Computed values

According to PBEsol, ordered Ba1.5Sr0.5AlNbO6 in I4mm (remark: doubtful) has an average electron effective mass of 0.41 m₀.
At the PBEsol level, the cadmium indium gallium selenide CdInGaSe4 in I-4 shows an average electron effective mass of 0.11 m₀.
According to r2SCAN, ScAlO3 (scandium orthoaluminate) in R-3 has an average electron effective mass of 2.62 m₀.
According to LDA, a sheet of Hf2TiSnS8 in Cm (1 layer) has an average electron effective mass of 0.33 m₀.
At the PBEsol level, BaSrLaRuO6 in R3 (remark: doubtful: the gap is so narrow that the bands may be inverted) shows an average electron effective mass of 0.83 m₀.
At the LDA level, ordered Zn0.5Cd0.5In2O4 in F-43m shows an average electron effective mass of 0.17 m₀.
At the PBEsol level, ordered ScIn0.5Ga0.5O3 in P-3m1 shows an average electron effective mass of 0.28 m₀.
At the r²SCAN+SOC level, SnWO5 in Pmc21 shows an average electron effective mass of 1.25 m₀.
At the WC level, Bi4PO4Cl in C2/m shows an average electron effective mass of 0.18 m₀.
At the PBE level, La2AlGaSe6 in R3 shows an average electron effective mass of 1.01 m₀.
According to PBE+D3, ordered Mg0.5Zn0.5Te in P-4m2 has an average electron effective mass of 0.13 m₀.
At the mBJ level, Ba2ZrTiO6 in Fm-3m shows an average electron effective mass of 0.81 m₀.
At the PBEsol level, half-Heusler ZrCoSb in F-43m shows an average electron effective mass of 1.69 m₀.
At the r2SCAN level, YScAl2O6 in Imm2 shows an average electron effective mass of 1.44 m₀.
According to LDA, an isolated sheet of WSSe in P-3m1 (thickness of 2 layers) has an average electron effective mass of 0.57 m₀.
In the lab, Bi2Te3 (R-3m) shows an electron mass of 0.58 m_e (tetradymite, density-of-states). According to r²SCAN+D4, rhombohedral dibismuth tritelluride has an average electron effective mass of 0.13 m₀.